Within r²SCAN-L, Mg1 Se5 Sn4 (C2/m, no. 12) is found to have a density of states within about 0.4 eV of the Fermi level of 0.056 states/eV per atom.